Simulation summary

When rhombohedral CdLa3NaO6 [R-3c] is calculated with r2SCAN meta-GGA, the volume is 14.9 Å³ per atom.